Calculated properties

At the r²SCAN level, one Br atom captured by the Al monovacancy in Al3Ru2 in I4/mmm (the lowest of the inequivalent Al sites, Br next to 5 Ru and 5 Al) shows a Br LVM energy (lowest of 3 modes, fixed host) of 25 meV, a second-lowest of the three local vibrational mode energies of Br (host atoms fixed) of 27 meV and a highest vibrational mode energy ħω of Br (host atoms fixed) of 27 meV.